Calculations on BaMgOS in P63mc with SevenNet-l3i5 (machine-learned potential) yield a bulk modulus B$_0$ of 49 GPa.

Calculations on the La-Pd-Al compound LaPd$_2$Al in R-3m, #166 with optB88-vdW yield an E$_{form}$ of -0.90 eV atom⁻¹.

With PBEsol, we obtain for cadmium silver rhodium hydride (CdAgRhH$_6$) in F-43m, #216 an atomic volume of 8.7 Å^3/atom.

Calculations on barium calcium selenide (BaCa$_3$Se$_4$) in P4/mmm, #123 with AM05 yield an atomic volume of 28.7 Å^3/atom.

Calculations on GaAl$_2$BP$_4$ in R3m, #160 with r2SCAN (remark: without LO-TO splitting) yield a highest phonon wavenumber at q = 0 (without LO–TO splitting) of 725 cm^-1.

Calculations on Hf$_2$V$_2$CN$_3$ in Pmm2, #25 with r2SCAN yield an atomic volume of 10.6 Å^3/atom.

With PBEsol, we obtain for Pb$_2$SnS$_2$Se in I4/mmm, #139 an atomic volume of 25.9 Å^3/atom.

Calculations on Au2ZnSiTe4 in I-42m with PBE0 yield an atomic volume of 29.4 Å^3/atom.

With HSE12+SOC, we obtain for the La-Ni-Zn-Al compound LaNiZnAl in R3m, #160 a theoretical band gap E$_g$ of 0.00 eV.

Calculations on HgGa$_4$P$_4$S in R3m, #160 with GAM yield an average electron effective mass of 0.13 mₑ.

Calculations on Sr$_5$SSe$_4$ in I4/mmm, #139 (under an applied pressure of 1 GPa) with PBEsol yield a theoretical band gap E$_g$ of 2.00 eV.

Calculations on the Mg-Hf-Ni compound MgHfNi$_2$ in Fm-3m, #225 with SevenNet-0 (machine-learned potential) yield a longitudinal sound velocity v$_l$ (polycrystalline) of 4.502 km s⁻¹, a transverse wave speed c$_T$ in a polycrystalline solid of 1.773 km s⁻¹ and a Debye temperature from elastic wave velocities of 243.2 K.

With HSE06, we obtain for SrRu2GeP in I4mm a DOS within ~0.2 eV of E$_F$ of 0.351 states/eV per atom, a G$_{VRH}$ of 71.57 GPa, a Hill-averaged Young's modulus of 167.6 GPa, an elastic stiffness c11 of 245.6 GPa, an elastic stiffness c12 of 74.14 GPa and an elastic stiffness c13 of 38.42 GPa.

Calculations on tantalum niobium hafnium carbide (Ta$_2$Nb$_3$HfC$_6$) in P3m1, #156 (constrained to the Ta$_2$Nb$_3$VC$_6$ lattice) with PBEsol yield a basal-plane resistivity due to electron-phonon scattering at 300 K of 17.55 μΩ·cm, a ρ$_c$ (phonon-limited, 300 K) of 19.75 μΩ·cm, an e-ph coupling constant of 0.611 and an electronic MFP λ$_e$ (T = 300 K) of 5.442 nm.

Calculations on AlBN$_2$ in Pm, #6 with r²SCAN+rVV10 yield a theoretical band gap E$_g$ of 1.93 eV.

Calculations on BaCa$_3$H$_4$N$_4$ in I4mm, #107 with TPSS yield an atomic volume of 13.3 Å^3/atom.

With MACE-MPA-0 (machine-learned potential), we obtain for Cd$_3$HgS$_3$Se in Amm2, #38 an atomic volume of 27.5 Å^3/atom.

With r²SCAN+D3(BJ), we obtain for tungsten sulfide (W$_2$S) in P4/nmm, #129 (constrained to the Nb$_2$S lattice) a mean nearest-neighbour (NN) spacing of 2.570 Å and a mean distance between the W site and its first-shell neighbors of 2.855 Å.

Calculations on CaEr2S3 in P-3m1 with TASK yield a DOS within ~0.2 eV of E$_F$ of 1.089 states/eV per atom, a spin polarization near E$_F$ of -82.97 % and a highest spin magnetic moment among all atomic sites of 2.539 μ_B.

With PBEsol, we obtain for B$_2$AsSb in R3m, #160 a lowest Γ-point phonon frequency excluding acoustic modes (imaginary reported as negative) of 110.1 cm^-1, a directionally averaged lattice thermal conductivity κ$_L$ at 300 K of 288.9 W/mK, a 300 K lattice thermal conductivity (LTC) transverse to the c axis of 338.0 W/mK, a c-axis phonon thermal conductivity κ$_{ph}$ at T = 300 K of 190.6 W/mK and an average lattice thermal conductivity of the isotopically pure crystal at 300 K of 364.6 W/mK.

With GW (G0W0@r²SCAN), we obtain for KMg$_2$InSe$_2$S$_2$ in Fmm2, #42 a theoretical band gap E$_g$ of 3.55 eV.

With r2SCAN, we obtain for Ta2MoCo in P4/mmm a DOS within ~0.2 eV of E$_F$ of 0.727 states/eV per atom and an average v$_F$ of 3.502 10⁵ m/s.

With HSE06, we obtain for calcium yttrium zinc germanide (CaYZn$_2$Ge$_2$) in P-3m1, #164 a DOS within ~0.2 eV of E$_F$ of 0.280 states/eV per atom, a G$_{VRH}$ of 44.55 GPa, a Hill-averaged Young's modulus of 108.6 GPa, an elastic stiffness c11 of 161.2 GPa, an elastic stiffness c12 of 32.45 GPa and an elastic stiffness c13 of 38.48 GPa.

Calculations on NiPtSn2 in P-3m1 with r²SCAN-L yield an E$_{form}$ of -0.41 eV atom⁻¹.

Calculations on α-cristobalite silicon(IV) oxide in P4$_3$2$_1$2, #96 with HSE06@PBE yield a theoretical band gap E$_g$ of 7.41 eV. In experiments on SiO2 (phase not stated), the band gap is 9.0 eV (300 K).

With r2SCAN, we obtain for Hf$_2$CP in P6$_3$/mmc, #194 a basal-plane resistivity due to electron-phonon scattering at 300 K of 18.96 μΩ·cm, a ρ$_c$ (phonon-limited, 300 K) of 104.3 μΩ·cm, an e-ph coupling constant of 0.448 and an electronic MFP λ$_e$ (T = 300 K) of 5.644 nm.

With PBEsol, we obtain for the Ca-Y-Ag-Zn compound CaYAgZn in F-43m, #216 an atomic volume of 22.9 Å^3/atom.

With PBEsol, we obtain for CsRb2TeF in P4/mmm an average electron effective mass of 0.25 mₑ.

Calculations on La2Y2PSbBi2 in P2/m with rev-vdW-DF2 yield an atomic volume of 31.4 Å^3/atom.

Calculations on Fr$_4$BiAsP$_4$ in Fmm2, #42 with HSE06 yield a theoretical minimum direct energy gap of 0.972 eV.

With PBEsol, we obtain for the Lu-Ag compound LuAg$_2$ in I4/mmm, #139 an electrical resistivity at 300 K of 7.4 μΩ·cm.

With r2SCAN, we obtain for zirconium titanate (ZrTiO$_4$) in C2, #5 (-1.5% (001) biaxial strain) a maximum first-shell O–neighbour separation r$_{max}$ of 2.190 Å and a strain component in the direction normal to (001) of 1.901 %.